Calculated properties

KTi2F6 (space group Fm-3m) / r²SCAN / contrast of the reflectance between polarisations at 633 nm: 0 points / mean ε2 of the transitions between bands from 800 to 2500 nm: 0.0 / mean absorption of a small sphere in water from 700 to 1350 nm: 31.4 μm² per μm³ / mean absorption of a small sphere in water from 400 to 700 nm: 0.6 μm² per μm³
Bi3Rh3O11 (space group Pn-3) / r²SCAN / density: 9.13 g/cm³ / energy above competing phases: -13 meV/atom / cohesive energy: 4.31 eV/atom / states at Fermi level: 0.18 per eV per atom
BiSeBr (bismuth selenide bromide) (space group Pnma) / r2SCAN+D4 / shear modulus: 7 GPa / Young's modulus: 19 GPa
TaNb2Mo3 (space group P-3m1), (11-20) surface / r²SCAN / work function: 4.54 eV
Rb2CdZn2GeTe6 (space group P2_12_12_1) / Boltzmann equation in r2SCAN / share of the lattice thermal conductivity that is tunnelling between modes in r2SCAN at 300 K: 29 % / ratio of the best direction's lattice thermal conductivity to the worst's at 300 K by the Boltzmann equation in r2SCAN: 1.62 / lattice thermal conductivity in its worst direction at 300 K by the Boltzmann equation in r2SCAN: 0.42 W/(m K) / mean width of the phonons, as a share of their frequency, in r2SCAN at 300 K: 3.5 % / mean lattice thermal conductivity at 300 K by the Boltzmann equation in r2SCAN: 0.52 W/(m K)
AgCd2GaSe2S2 (space group Cm) / r2SCAN+rVV10 / computed band gap: 0.40 eV
Fr4SeCl2 (space group Cmmm) / r²SCAN / volume: 54.2 Å³ per atom
Ba2Hg(BO3)2 (space group Aea2) / r2SCAN0, of the electrons alone, at long wavelengths / birefringence: 0.130 / refractive index: 1.654
CoFe4Te4 (space group Pmm2) / r²SCAN / largest atomic moment: 3.07 μB / magnetisation: 0.00 T / lead of parallel spins over the best other order: -116 meV per magnetic atom
SrFe2O4 (space group Pnma) / r²SCAN / shear modulus: 84 GPa / Young's modulus: 217 GPa
B-ditantalum pentoxide / r²SCAN / computed band gap: 3.67 eV [observed: Ta2O5 (phase not stated): band gap = 4.0 eV (n-type)]
Ba4Pb2Mg11F34 (space group P-1), temperature: 300 / Boltzmann equation in r2SCAN / mean lattice thermal conductivity at 300 K by the Boltzmann equation in r2SCAN: 1.57 W/(m K) / lattice thermal conductivity in its worst direction at 300 K by the Boltzmann equation in r2SCAN: 1.45 W/(m K) / ratio of the best direction's lattice thermal conductivity to the worst's at 300 K by the Boltzmann equation in r2SCAN: 1.17 / mean width of the phonons, as a share of their frequency, in r2SCAN at 300 K: 3.5 % / share of the lattice thermal conductivity that is tunnelling between modes at 300 K by the Boltzmann equation in r2SCAN: 45.76 %
CaSn4Se5 (space group R-3m) / r2SCAN+rVV10 / volume: 26.9 Å³ per atom
TaSbN2 (space group R-3m) / r2SCAN+rVV10 / width of the hyperbolic range of photon energy: 0.00 eV / chroma C*: 9 / lightness L*: 73 / redness a*: 9 / yellowness b*: 4 / least plasma energy over polarisations: 3.01 eV
Ac2Be2O5 (space group C2/c) / r²SCAN / bulk modulus: 146 GPa
Hf2IrAl3 (space group R-3m), (10-11) surface / r²SCAN / surface energy: 1.96 J/m²